| Crystal | Method | Result |
|---|---|---|
| O2 on Zn(0001), bare | PET-MAD (a learned potential) | energy barrier for O2 dissociation 0.00 eV; O2 adsorption energy (dissociative) -5.55 eV |
| O2 with 3/4 ML coadsorbed oxygen on an Os(0001)-supported Re monolayer at -4.25% strain | BEEF-vdW (Quantum ESPRESSO) | energy barrier for O2 dissociation 0.53 eV; O2 adsorption energy (dissociative) -4.87 eV |
| O2/W(110) (θO = 1/4 ML) | BEEF-vdW (Quantum ESPRESSO) | energy barrier for O2 dissociation 0.00 eV; O2 adsorption energy (dissociative) -7.71 eV; Φ before O2 adsorption 5.07 eV |
| O2 on W(110) capped with one atomic layer of Cd at 1/4 ML O coverage | PET-MAD (a learned potential) | energy barrier for O2 dissociation 0.00 eV; O2 adsorption energy (dissociative) -5.28 eV |
| O2 on Ru(0001) at +2% strain, with oxygen at 3/8 ML, beside the pair | PET-MAD (a learned potential) | energy barrier for O2 dissociation 0.00 eV; O2 adsorption energy (dissociative) -5.90 eV |
| O2 on adsorbate-free Rh(111) | BEEF-vdW (VASP) | energy barrier for O2 dissociation 0.00 eV; O2 adsorption energy (dissociative) -3.27 eV; Φ before O2 adsorption 5.27 eV |
| O2 on a monolayer of Re on Ir(111) at -3.7% strain, with oxygen at 3/4 ML | PET-MAD (a learned potential) | energy barrier for O2 dissociation 0.00 eV; O2 adsorption energy (dissociative) -6.76 eV |
| O2 on a monolayer of W on Re(0001), with oxygen at 1/4 ML | PET-MAD (a learned potential, free layers: 2, layers: 4) | energy barrier for O2 dissociation 0.00 eV; O2 adsorption energy (dissociative) -10.5 eV |
| O2 on the clean (111) face of copper at an applied strain of -4.5% | the mean of r²SCAN and BEEF-vdW | energy barrier for O2 dissociation 0.00 eV; O2 adsorption energy (dissociative) -2.72 eV; Φ before O2 adsorption 5.09 eV |
| O2 on Ir(111), bare | the mean of r²SCAN and BEEF-vdW | energy barrier for O2 dissociation 0.00 eV; O2 adsorption energy (dissociative) -3.11 eV |
| O2 on Ir(111) capped with one atomic layer of Pt at 1/4 ML O coverage | the mean of r²SCAN and BEEF-vdW | energy barrier for O2 dissociation 1.2 eV; O2 adsorption energy (dissociative) 0.169 eV; Φ before O2 adsorption 6.05 eV |
| O2 on Pd(111), with oxygen at 1/4 ML | r²SCAN (VASP) | energy barrier for O2 dissociation 0.52 eV; O2 adsorption energy (dissociative) -1.33 eV; Φ before O2 adsorption 5.78 eV |